Simulation summary

sapphire (aluminum oxide), gold interstitial, charge 0, spin 1/2, about C1 symmetry, nucleus: Al with 5 O at 1.79 to 1.95 Å, 2.28 Å from the atom with the most spin by DFT-HSE06 (remark: this charge is never the stable one) → quadrupole coupling eQVzz/h of ²⁷Al -9.20 MHz, field-gradient asymmetry η 0.21, net spin on the atom (in its Voronoi cell) 0.059 electrons, net s spin on the atom (in its PAW sphere) 0.015 electrons, net p spin on the atom (in its PAW sphere) 0.017 electrons, net d spin on the atom (in its PAW sphere) 0.006 electrons
aluminum nitride, native nitrogen interstitial adjacent to germanium substituting for aluminum, charge -1, spin 1/2, about Cs symmetry, nucleus: Al with 4 N at 1.89 to 1.91 Å, 2.72 Å from the atom with the most spin, mean of 2 alike by DD-PBE0 on HSE06 geometries (remark: this charge is never the stable one) → quadrupole coupling eQVzz/h of ²⁷Al -1.71 MHz, net spin on the atom (in its Voronoi cell) 0.043 electrons